Calculated properties

formula & symmetry & case & functional & remark & result \\
\hline
monoclinic MgBeSi2N4 & Pc & - & HSE06 & - & formation energy from the elements -1.24 eV per atom \\
Sc2Te3 & P2/m & no spin & r2SCAN+rVV10 & - & computed electronic band gap 0.28 eV \\
Ge7Si3O20 & Cmmm & - & r2SCAN, averaged at 300 K, over all directions & - & average effective mass of holes 1.45 mₑ \\
rhombohedral Ca9(HTe)(OH)17 & R3m & - & r2SCAN+rVV10 & - & volume 11.8 Å^3/atom \\
hexagonal Ti4Mn3Fe3Ni2 & P-6m2 & - & r2SCAN & - & volume 13.7 Å^3/atom \\
triclinic LiSc7Al(NH)(NH2)3F20 & P1 & - & HSE06 & - & computed electronic band gap 4.73 eV \\
Hg2SnGeAs4 & I-4 & (121) surface & r2SCAN+rVV10 & - & surface energy σ 0.60 J/m² \\
Sr2Pd2Pt & Immm & - & r2SCAN & - & G 28 GPa; Young's modulus (Y) 76 GPa \\
orthorhombic Cs2Cu2ThS4 & Pnnm & - & HSE06 & - & computed minimum vertical gap between the valence and conduction bands 2.79 eV; computed band-gap energy (incl. SOC) 2.74 eV; density 4.46 g/cm³; energy relative to competing phases 53 meV per atom \\
rhombohedral TlErZnS3 & R3m & - & r2SCAN+rVV10 & - & G 30 GPa; Young's modulus (Y) 77 GPa \\
SrCaSn2Se2S2 & I4/mmm & face: (0 0 1) & r2SCAN & - & relative area of the most exposed facet family in the Wulff construction 61 %; flatness of the equilibrium crystal habit 1; energy of formation for a particle 5 nanometres in size -1.323 eV per atom \\
triclinic Ta14S29 & P1 & - & r2SCAN+rVV10 & the magnetic order is undecided & largest atomic magnetic moment 0.16 μ_B; saturation magnetization 0.02 T; absolute spin polarisation at the Fermi level 3 %; energy of the lowest non-ferromagnetic order relative to the ferromagnetic state 3 meV per magnetic atom \\